According to r²SCAN, the bound S–vacancy pair, with the vacancy on the Co site, in cubic cobalt aluminide (No. 221) (S next to 8 Al and 6 Co) (remark: not checked against measurements; run without spin, though r2SCAN would give the crystal moments; the small cell strains the interstitial, raising its energy) has a binding energy E_b between the vacancy and the S interstitial (zero-point vibrations omitted, positive if binding is favourable) of 3.64 eV and a ZPE-corrected binding energy of interstitial sulfur to the vacancy (positive for attraction) of 3.69 eV.

At the RPBE on rescaled r²SCAN geometries level, the bound S–vacancy pair, with the vacancy on the Al site, in cubic scandium trialuminide (No. 221) (S next to 8 Al and 4 Sc) (remark: not checked against measurements) shows a binding energy E_b between the vacancy and the S interstitial (zero-point vibrations omitted, positive if binding is favourable) of 2.75 eV and an E_b(S–vacancy) for interstitial S (positive = bound, incl. r²SCAN ZPE) of 2.76 eV.

According to PBEsol on rescaled r²SCAN geometries, the bound S–vacancy pair, with the vacancy on the Cu site, in tetragonal copper dialuminide (No. 140) (S next to 5 Al and 1 Cu, one Al atom moved from its own site to a site of Cu) (remark: not checked against measurements) has a binding energy E_b between the vacancy and the S interstitial (zero-point vibrations omitted, positive if binding is favourable) of 0.59 eV and an E_b(S–vacancy) for interstitial S (positive = bound, incl. r²SCAN ZPE) of 0.60 eV.

At the r²SCAN+rVV10 on rescaled r²SCAN geometries level, the bound S–vacancy pair, with the vacancy on the Ru site, in cubic ruthenium aluminide (No. 221) (S next to 7 Ru and 4 Al, one Al atom moved from its own site to a site of Ru) (remark: not checked against measurements) shows a binding energy E_b between the vacancy and the S interstitial (zero-point vibrations omitted, positive if binding is favourable) of 3.50 eV and an E_b(S–vacancy) for interstitial S (positive = bound, incl. r²SCAN ZPE) of 3.54 eV.